DFT results

Q: What does DFT-PBEsol give for Ga4GeS8 (C2/m) (remark: doubtful: it relaxed to a cell whose proportions differ from the given one's by over 8%)?
A: The formation energy is -0.50 eV per atom.

Task: estimate the DFT-PBEsol result for a two-dimensional crystal of Hf2S2TeSe (remark: doubtful).
Answer: work function 4.92 eV

Q: What does PBE+D3 give for the (100) surface of SnSiO4 (C2) (9.9 Å film) (remark: doubtful: it includes the strain energy of another functional's geometry)?
A: The surface energy is 1.35 J/m².

Task: estimate the DFT-PBE result for Ag on the Cu site (AgCu) in CdCuF4 (I4/mcm) (1 in every 4 substituted).
Answer: substitution energy 1.37 eV

Task: estimate the DFT-PBE result for NbMo2 (P-3m1).
Answer: lattice constant a 4.519 Å, lattice constant c 2.793 Å, density 9.575 g/cm³, mean distance to the nearest neighbour 2.765 Å and shortest distance between two atoms 2.760 Å

Q: What does DFT-PBEsol give for a neutral Ti monovacancy (VTi) in TiCrC2 (R-3m) (28-atom supercell, referenced to the pure elements)?
A: The formation energy is 5.70 eV.

Q: What does DFT-PBE give for zirconium titanate(110) (Pmc21) (slab thickness = 10.8 Å)?
A: The ionization energy is 7.28 eV.

Q: What does vdW-DF-cx give for a sheet of Sc2Te3 (R-3m) (3 layers)?
A: The electron affinity is 4.88 eV.

Q: What does PET-OMat-S (machine-learned potential) give for Ga on the Si site (GaSi) (next to 4 Si) in Si3C (P-4m2) (1-in-24 doping, with +1.2% equibiaxial strain parallel to (001))?
A: The substitution energy is 0.58 eV.

Task: estimate the HSE06@PBE result for GaAlAs2(11-20) (P3m1) (slab thickness = 6.0 Å).
Answer: theoretical band gap 1.46 eV

Q: What does DFT-PBEsol give for InGa2Al3P6 (Cm)?
A: The theoretical band gap is 1.39 eV.

Task: estimate the DFT-PBEsol result for SnSi2Ge3 (P1).
Answer: lattice constant a 4.048 Å, lattice constant b 5.745 Å, lattice constant c 7.012 Å, density 4.615 g/cm³, mean distance to the nearest neighbour 2.427 Å and mean distance from Sn to its 4 nearest neighbours 2.604 Å